CuO(iPr-amd) adsorbed on Cu(111), iPr-amd: N,N'-diisopropylacetamidinate / rev-vdW-DF2 / shortest Cu-Cu bond length at the adsorbate/surface interface: 2.45 Å / d$_{min}$(N–Cu), adsorbate N to surface Cu: 2.03 Å / d$_{min}$(O–Cu), adsorbate O to surface Cu: 1.97 Å / largest C-C bond length inside the adsorbate: 1.54 Å / length of the Cu–N bond in the adsorbed state: 1.86 Å / longest carbon-nitrogen bond length in the adsorbate: 1.48 Å
Cu(CH3N(CH3)CH2C(CH3)O)(dmap) adsorbed on Al-terminated θ-CuAl2(001), dmap: 1-dimethylamino-2-propoxide / rev-vdW-DF2 (remark: a bond is so stretched that an adsorbate may be little more than its pieces; some starts fell apart, so it may be short-lived) / shortest Cu-Cu bond length at the adsorbate/surface interface: 2.40 Å / d$_{min}$(Cu–Al), adsorbate Cu to surface Al: 2.47 Å / d$_{min}$(O–Al), adsorbate O to surface Al: 1.82 Å / d$_{min}$(N–Al), adsorbate N to surface Al: 2.26 Å / d$_{min}$(C–Al), adsorbate C to surface Al: 2.13 Å / largest C-C bond length inside the adsorbate: 1.54 Å